Computed values

compound	space group	case	theory	remark	result
SrCaCdP₂	No. 36	-	r²SCAN+rVV10	without LO-TO splitting	highest zone-center phonon frequency 290 cm⁻¹
ordered Mg₀.₅Hg₀.₅Te	No. 160	holes	r²SCAN with spin–orbit coupling	The undoped crystal's own electrons and holes change the coefficient by 10 μV/K or more up to 10¹⁸ per cm³ at 600 K and up to 10¹⁹ at 900 K, and the second set's often at heavier doping and lower temperature too. Those values, of which some even have their sign reversed, hang on the gap, and on giving electrons and holes the same relaxation time. r2SCAN usually makes a gap too narrow. HSE06 gives these bands a gap of 0.74 eV	Seebeck coefficient at 900 K (doping 1e+18 per cm³) -83 μV/K; Seebeck coefficient at 900 K (doping 1e+19 per cm³) 350 μV/K; Seebeck coefficient at 900 K (doping 1e+20 per cm³) 226 μV/K; Seebeck coefficient at 900 K (doping 1e+21 per cm³) 85 μV/K